PBE+U predicts that Li4 Mn5 Ni3 O16 (Cm) has a computed gap between filled and empty bands at the mesh's k-points, which can be wider than the band gap (0 if under 0.1 eV) of 0.00 eV.
PBE+U gives F2 Li2 Ni3 O3 (I4/mmm) a computed gap between filled and empty bands at the mesh's k-points, which can be wider than the band gap (0 if under 0.1 eV) of 3.63 eV.
DFT (PBE) predicts that La1 Ni2 Si6 Y3 (P6/mmm) has a computed gap between filled and empty bands at the mesh's k-points, which can be wider than the band gap (0 if under 0.1 eV) of 0.00 eV.
PBE+U predicts that Ca2V2CrO8 (C2/m) has a computed gap between filled and empty bands at the mesh's k-points, which can be wider than the band gap (0 if under 0.1 eV) of 0.54 eV.
PBE+U gives Mn1 O6 Ru1 Sr3 (R-3c) a computed gap between filled and empty bands at the mesh's k-points, which can be wider than the band gap (0 if under 0.1 eV) of 0.00 eV.
PBE+U predicts that Fe1 O6 Ta2 (P42/mnm) has a computed gap between filled and empty bands at the mesh's k-points, which can be wider than the band gap (0 if under 0.1 eV) of 2.49 eV.
DFT (PBE) predicts that Cu9 La2 Mn3 P7 (Pm) has a computed gap between filled and empty bands at the mesh's k-points, which can be wider than the band gap (0 if under 0.1 eV) of 0.00 eV.
PBE+U gives F6 Pt1 Rb1 V1 (Imma) a computed gap between filled and empty bands at the mesh's k-points, which can be wider than the band gap (0 if under 0.1 eV) of 0.60 eV.
DFT (r2SCAN) predicts that CrVO4-type FeVO4 has a computed gap between filled and empty bands at the mesh's k-points, which can be wider than the band gap (0 if under 0.1 eV) of 1.66 eV.
DFT (PBE) predicts that Ca5 Cd1 Fe2 (I4/mcm) has a computed gap between filled and empty bands at the mesh's k-points, which can be wider than the band gap (0 if under 0.1 eV) of 0.00 eV.
DFT (PBE) gives NiAsP3 (P-1) a computed gap between filled and empty bands at the mesh's k-points, which can be wider than the band gap (0 if under 0.1 eV) of 0.00 eV.
PBE+U gives Ca1 Mn2 O6 Pb1 (Amm2) a computed gap between filled and empty bands at the mesh's k-points, which can be wider than the band gap (0 if under 0.1 eV) of 0.00 eV.
DFT (PBE) gives Co3 Ga2 Mn1 V2 (Pn-3m) a computed gap between filled and empty bands at the mesh's k-points, which can be wider than the band gap (0 if under 0.1 eV) of 0.00 eV.
DFT (PBE) predicts that Fe1 La2 Rh1 Sc2 (Pnma) has a computed gap between filled and empty bands at the mesh's k-points, which can be wider than the band gap (0 if under 0.1 eV) of 0.00 eV.
DFT (r2SCAN) predicts that Co1 Ga1 Mg1 O4 (Imma) has a computed gap between filled and empty bands at the mesh's k-points, which can be wider than the band gap (0 if under 0.1 eV) of 1.80 eV.
PBE+U gives F11 Mn1 Tl1 Zr2 (C2/m) a computed gap between filled and empty bands at the mesh's k-points, which can be wider than the band gap (0 if under 0.1 eV) of 4.08 eV.